{"compound": "product complex of the gas-phase protolysis Ir(acac)(CO)2 + (CH3)3CNH2 → Ir((CH3)3CNH)(CO)2 + Hacac", "system": "singlet; Hacac: acetylacetone (enol), acac: acetylacetonate", "method": "ωB97X-D3(BJ)", "r_Ir–O (bond cleaved in the reaction) [Å]": 2.10, "Ir–O Mayer BO (bond cleaved in the reaction)": 0.34, "r_H–N (bond cleaved in the reaction) [Å]": 3.06, "H–N Mayer BO (bond cleaved in the reaction)": 0.03, "Ir–N distance (bond formed in the reaction) [Å]": 1.97, "Mayer bond order (MBO) of the Ir–N bond created during the reaction": 0.84}
{"compound": "monoclinic ZrO2", "space_group": "P21/c", "system": "F replacing O neighboring Y replacing Zr, charge +1, spin 1/2, on the O site with 3 Zr at a mean 2.09 Å, about C1 symmetry, nucleus: Y with 6 O at 2.17 to 2.40 Å and 1 F at 2.23 Å, part of the defect, 2.4 Å from the atom with the most spin", "method": "PBEsol on HSE06 geometries", "remark": "the isotropic part lacks core polarization", "isotropic hyperfine constant a of yttrium-89 [MHz]": 1.54, "axial component b of the ⁸⁹Y hyperfine tensor (where A∥ = a + 2b) [MHz]": -0.36}